Calculations on gaseous CuCp(CNMe) (name: (cyclopentadienyl)(methyl isocyanide)copper) with G0W0@ωB97X-D3(BJ)//ωB97X-D3(BJ) (remark: not checked against measurements) yield a binding energy of occupied level 1 (counted from the highest, with levels of like energy grouped) of 7.1 eV, a binding energy of occupied level 2 (counted from the highest, with levels of like energy grouped) of 8.8 eV, a binding energy of occupied level 3 (counted from the highest, with levels of like energy grouped) of 9.3 eV, a binding energy of occupied level 4 (counted from the highest, with levels of like energy grouped) of 9.7 eV, a binding energy of occupied level 5 (counted from the highest, with levels of like energy grouped) of 12.2 eV and a binding energy of occupied level 6 (counted from the highest, with levels of like energy grouped) of 12.3 eV. Calculations on gaseous RuS (name: ruthenium monosulfide) with G0W0@ωB97X-D3(BJ)//ωB97X-D3(BJ) (remark: not checked against measurements) yield a binding energy of occupied level 1 (counted from the highest, with levels of like energy grouped) of 8.1 eV, a binding energy of occupied level 2 (counted from the highest, with levels of like energy grouped) of 8.1 eV, a binding energy of occupied level 3 (counted from the highest, with levels of like energy grouped) of 8.3 eV, a binding energy of occupied level 4 (counted from the highest, with levels of like energy grouped) of 9.3 eV, a binding energy of occupied level 5 (counted from the highest, with levels of like energy grouped) of 9.7 eV and a binding energy of occupied level 6 (counted from the highest, with levels of like energy grouped) of 10.3 eV. With G0W0@ωB97X-D3(BJ)//ωB97X-D3(BJ), we obtain for gaseous Si(SiH3)2 (name: bis(silyl)silicon) a binding energy of occupied level 1 (counted from the highest, with levels of like energy grouped) of 8.8 eV, a binding energy of occupied level 2 (counted from the highest, with levels of like energy grouped) of 9.7 eV, a binding energy of occupied level 3 (counted from the highest, with levels of like energy grouped) of 12.3 eV, a binding energy of occupied level 4 (counted from the highest, with levels of like energy grouped) of 12.9 eV, a binding energy of occupied level 5 (counted from the highest, with levels of like energy grouped) of 14.9 eV and a binding energy of occupied level 6 (counted from the highest, with levels of like energy grouped) of 17.5 eV. With G0W0@ωB97X-D3(BJ)//ωB97X-D3(BJ), we obtain for gaseous Hf(NEtMe) (name: (ethylmethylamido)hafnium) (remark: not checked against measurements) a binding energy of occupied level 1 (counted from the highest, with levels of like energy grouped) of 5.7 eV, a binding energy of occupied level 2 (counted from the highest, with levels of like energy grouped) of 6.2 eV, a binding energy of occupied level 3 (counted from the highest, with levels of like energy grouped) of 6.8 eV, a binding energy of occupied level 4 (counted from the highest, with levels of like energy grouped) of 8.8 eV, a binding energy of occupied level 5 (counted from the highest, with levels of like energy grouped) of 11.3 eV and a binding energy of occupied level 6 (counted from the highest, with levels of like energy grouped) of 12.7 eV. With G0W0@ωB97X-D3(BJ)//ωB97X-D3(BJ), we obtain for gaseous ZnBrI (name: bromoiodozinc) a binding energy of occupied level 1 (counted from the highest, with levels of like energy grouped) of 10.2 eV. Calculations on gaseous Te(SiMe3) (name: (trimethylsilyl)tellurium) with G0W0@ωB97X-D3(BJ)//ωB97X-D3(BJ) (remark: not checked against measurements) yield a binding energy of occupied level 1 (counted from the highest, with levels of like energy grouped) of 7.9 eV, a binding energy of occupied level 2 (counted from the highest, with levels of like energy grouped) of 8.3 eV, a binding energy of occupied level 3 (counted from the highest, with levels of like energy grouped) of 9.2 eV, a binding energy of occupied level 4 (counted from the highest, with levels of like energy grouped) of 9.6 eV, a binding energy of occupied level 5 (counted from the highest, with levels of like energy grouped) of 9.9 eV and a binding energy of occupied level 6 (counted from the highest, with levels of like energy grouped) of 11.3 eV. With G0W0@ωB97X-D3(BJ)//ωB97X-D3(BJ), we obtain for gaseous ZnEt2(NH3) (name: amminediethylzinc) a binding energy of occupied level 1 (counted from the highest, with levels of like energy grouped) of 8.1 eV. Calculations on gaseous AgH (name: silver monohydride) with G0W0@ωB97X-D3(BJ)//ωB97X-D3(BJ) (remark: not checked against measurements) yield a binding energy of occupied level 1 (counted from the highest, with levels of like energy grouped) of 9.1 eV, a binding energy of occupied level 2 (counted from the highest, with levels of like energy grouped) of 12.5 eV and a binding energy of occupied level 3 (counted from the highest, with levels of like energy grouped) of 13.4 eV. Calculations on gaseous In(vinyl)3 (name: trivinylindium) with G0W0@ωB97X-D3(BJ)//ωB97X-D3(BJ) yield a binding energy of occupied level 1 (counted from the highest, with levels of like energy grouped) of 9.5 eV. With G0W0@ωB97X-D3(BJ)//ωB97X-D3(BJ), we obtain for gaseous Pt(CO) (name: carbonylplatinum) (remark: not checked against measurements) a binding energy of occupied level 1 (counted from the highest, with levels of like energy grouped) of 8.9 eV, a binding energy of occupied level 2 (counted from the highest, with levels of like energy grouped) of 9.1 eV, a binding energy of occupied level 3 (counted from the highest, with levels of like energy grouped) of 10.4 eV, a binding energy of occupied level 4 (counted from the highest, with levels of like energy grouped) of 15.9 eV, a binding energy of occupied level 5 (counted from the highest, with levels of like energy grouped) of 16.7 eV and a binding energy of occupied level 6 (counted from the highest, with levels of like energy grouped) of 19.3 eV. With G0W0@ωB97X-D3(BJ)//ωB97X-D3(BJ), we obtain for gaseous Mo(allyl)2 (name: bis(allyl)molybdenum) (remark: not checked against measurements; a ground state's spin is unsure) a binding energy of occupied level 1 (counted from the highest, with levels of like energy grouped) of 6.6 eV, a binding energy of occupied level 2 (counted from the highest, with levels of like energy grouped) of 7.0 eV, a binding energy of occupied level 3 (counted from the highest, with levels of like energy grouped) of 7.0 eV, a binding energy of occupied level 4 (counted from the highest, with levels of like energy grouped) of 7.3 eV, a binding energy of occupied level 5 (counted from the highest, with levels of like energy grouped) of 8.7 eV and a binding energy of occupied level 6 (counted from the highest, with levels of like energy grouped) of 8.9 eV. Calculations on gaseous APTES (name: (3-aminopropyl)triethoxysilane) with G0W0@ωB97X-D3(BJ)//ωB97X-D3(BJ) yield a binding energy of occupied level 1 (counted from the highest, with levels of like energy grouped) of 9.1 eV, a binding energy of occupied level 2 (counted from the highest, with levels of like energy grouped) of 10.3 eV, a binding energy of occupied level 3 (counted from the highest, with levels of like energy grouped) of 10.5 eV, a binding energy of occupied level 4 (counted from the highest, with levels of like energy grouped) of 10.9 eV, a binding energy of occupied level 5 (counted from the highest, with levels of like energy grouped) of 11.2 eV and a binding energy of occupied level 6 (counted from the highest, with levels of like energy grouped) of 11.4 eV. With G0W0@ωB97X-D3(BJ)//ωB97X-D3(BJ), we obtain for gaseous ClF5 (name: chlorine pentafluoride) a binding energy of occupied level 1 (counted from the highest, with levels of like energy grouped) of 13.4 eV, a binding energy of occupied level 2 (counted from the highest, with levels of like energy grouped) of 15.2 eV, a binding energy of occupied level 3 (counted from the highest, with levels of like energy grouped) of 16.0 eV, a binding energy of occupied level 4 (counted from the highest, with levels of like energy grouped) of 16.6 eV, a binding energy of occupied level 5 (counted from the highest, with levels of like energy grouped) of 17.1 eV and a binding energy of occupied level 6 (counted from the highest, with levels of like energy grouped) of 18.4 eV. With G0W0@ωB97X-D3(BJ)//ωB97X-D3(BJ), we obtain for gaseous MoCl2(OEt) (name: dichloro(ethoxo)molybdenum) (remark: not checked against measurements) a binding energy of occupied level 1 (counted from the highest, with levels of like energy grouped) of 8.7 eV, a binding energy of occupied level 2 (counted from the highest, with levels of like energy grouped) of 8.7 eV, a binding energy of occupied level 3 (counted from the highest, with levels of like energy grouped) of 9.2 eV, a binding energy of occupied level 4 (counted from the highest, with levels of like energy grouped) of 11.3 eV, a binding energy of occupied level 5 (counted from the highest, with levels of like energy grouped) of 11.7 eV and a binding energy of occupied level 6 (counted from the highest, with levels of like energy grouped) of 11.8 eV. Calculations on gaseous CrO2I2 (name: diiododioxochromium) with G0W0@ωB97X-D3(BJ)//ωB97X-D3(BJ) (remark: not checked against measurements) yield a binding energy of occupied level 1 (counted from the highest, with levels of like energy grouped) of 9.9 eV, a binding energy of occupied level 2 (counted from the highest, with levels of like energy grouped) of 10.2 eV, a binding energy of occupied level 3 (counted from the highest, with levels of like energy grouped) of 10.5 eV, a binding energy of occupied level 4 (counted from the highest, with levels of like energy grouped) of 11.1 eV, a binding energy of occupied level 5 (counted from the highest, with levels of like energy grouped) of 11.8 eV and a binding energy of occupied level 6 (counted from the highest, with levels of like energy grouped) of 12.3 eV. With G0W0@ωB97X-D3(BJ)//ωB97X-D3(BJ), we obtain for gaseous MnBr(CO)2 (name: bromodicarbonylmanganese) (remark: not checked against measurements) a binding energy of occupied level 1 (counted from the highest, with levels of like energy grouped) of 7.1 eV, a binding energy of occupied level 2 (counted from the highest, with levels of like energy grouped) of 8.8 eV, a binding energy of occupied level 3 (counted from the highest, with levels of like energy grouped) of 9.6 eV, a binding energy of occupied level 4 (counted from the highest, with levels of like energy grouped) of 9.6 eV, a binding energy of occupied level 5 (counted from the highest, with levels of like energy grouped) of 9.9 eV and a binding energy of occupied level 6 (counted from the highest, with levels of like energy grouped) of 10.7 eV. With G0W0@ωB97X-D3(BJ)//ωB97X-D3(BJ), we obtain for gaseous GeCl2(OtBu) (name: (tert-butoxo)dichlorogermanium) (remark: not checked against measurements) a binding energy of occupied level 1 (counted from the highest, with levels of like energy grouped) of 9.2 eV, a binding energy of occupied level 2 (counted from the highest, with levels of like energy grouped) of 10.8 eV, a binding energy of occupied level 3 (counted from the highest, with levels of like energy grouped) of 11.2 eV, a binding energy of occupied level 4 (counted from the highest, with levels of like energy grouped) of 11.6 eV, a binding energy of occupied level 5 (counted from the highest, with levels of like energy grouped) of 11.7 eV and a binding energy of occupied level 6 (counted from the highest, with levels of like energy grouped) of 11.7 eV. With G0W0@ωB97X-D3(BJ)//ωB97X-D3(BJ), we obtain for gaseous Fe(allyl)2 (name: bis(allyl)iron) (remark: not checked against measurements) a binding energy of occupied level 1 (counted from the highest, with levels of like energy grouped) of 7.0 eV, a binding energy of occupied level 2 (counted from the highest, with levels of like energy grouped) of 7.2 eV, a binding energy of occupied level 3 (counted from the highest, with levels of like energy grouped) of 7.9 eV, a binding energy of occupied level 4 (counted from the highest, with levels of like energy grouped) of 8.3 eV, a binding energy of occupied level 5 (counted from the highest, with levels of like energy grouped) of 8.6 eV and a binding energy of occupied level 6 (counted from the highest, with levels of like energy grouped) of 8.6 eV. With G0W0@ωB97X-D3(BJ)//ωB97X-D3(BJ), we obtain for gaseous HfCl2(NEt2) (name: dichloro(diethylamido)hafnium) (remark: not checked against measurements) a binding energy of occupied level 1 (counted from the highest, with levels of like energy grouped) of 7.0 eV, a binding energy of occupied level 2 (counted from the highest, with levels of like energy grouped) of 9.1 eV, a binding energy of occupied level 3 (counted from the highest, with levels of like energy grouped) of 11.3 eV, a binding energy of occupied level 4 (counted from the highest, with levels of like energy grouped) of 11.6 eV, a binding energy of occupied level 5 (counted from the highest, with levels of like energy grouped) of 11.8 eV and a binding energy of occupied level 6 (counted from the highest, with levels of like energy grouped) of 12.1 eV. With G0W0@ωB97X-D3(BJ)//ωB97X-D3(BJ), we obtain for gaseous InMe(OiPr) (name: isopropoxo(methyl)indium) (remark: not checked against measurements) a binding energy of occupied level 1 (counted from the highest, with levels of like energy grouped) of 7.5 eV, a binding energy of occupied level 2 (counted from the highest, with levels of like energy grouped) of 9.3 eV, a binding energy of occupied level 3 (counted from the highest, with levels of like energy grouped) of 9.4 eV, a binding energy of occupied level 4 (counted from the highest, with levels of like energy grouped) of 9.9 eV, a binding energy of occupied level 5 (counted from the highest, with levels of like energy grouped) of 10.8 eV and a binding energy of occupied level 6 (counted from the highest, with levels of like energy grouped) of 11.5 eV. With G0W0@ωB97X-D3(BJ)//ωB97X-D3(BJ), we obtain for gaseous AsMe2(tBu) (name: (tert-butyl)dimethylarsine) a binding energy of occupied level 1 (counted from the highest, with levels of like energy grouped) of 8.4 eV, a binding energy of occupied level 2 (counted from the highest, with levels of like energy grouped) of 10.1 eV, a binding energy of occupied level 3 (counted from the highest, with levels of like energy grouped) of 10.9 eV, a binding energy of occupied level 4 (counted from the highest, with levels of like energy grouped) of 11.9 eV, a binding energy of occupied level 5 (counted from the highest, with levels of like energy grouped) of 13.1 eV and a binding energy of occupied level 6 (counted from the highest, with levels of like energy grouped) of 13.5 eV. Calculations on gaseous NEtMe2 (name: ethyldimethylamine) with G0W0@ωB97X-D3(BJ)//ωB97X-D3(BJ) yield a binding energy of occupied level 1 (counted from the highest, with levels of like energy grouped) of 8.6 eV, a binding energy of occupied level 2 (counted from the highest, with levels of like energy grouped) of 12.3 eV, a binding energy of occupied level 3 (counted from the highest, with levels of like energy grouped) of 12.4 eV, a binding energy of occupied level 4 (counted from the highest, with levels of like energy grouped) of 12.9 eV, a binding energy of occupied level 5 (counted from the highest, with levels of like energy grouped) of 13.2 eV and a binding energy of occupied level 6 (counted from the highest, with levels of like energy grouped) of 13.9 eV. With G0W0@ωB97X-D3(BJ)//ωB97X-D3(BJ), we obtain for gaseous InCl2I (name: dichloroiodoindium) a binding energy of occupied level 1 (counted from the highest, with levels of like energy grouped) of 10.6 eV. Calculations on gaseous OsI4 (name: osmium tetraiodide) with G0W0@ωB97X-D3(BJ)//ωB97X-D3(BJ) (remark: not checked against measurements) yield a binding energy of occupied level 1 (counted from the highest, with levels of like energy grouped) of 8.0 eV, a binding energy of occupied level 2 (counted from the highest, with levels of like energy grouped) of 9.6 eV, a binding energy of occupied level 3 (counted from the highest, with levels of like energy grouped) of 10.8 eV, a binding energy of occupied level 4 (counted from the highest, with levels of like energy grouped) of 11.9 eV, a binding energy of occupied level 5 (counted from the highest, with levels of like energy grouped) of 12.0 eV and a binding energy of occupied level 6 (counted from the highest, with levels of like energy grouped) of 12.8 eV.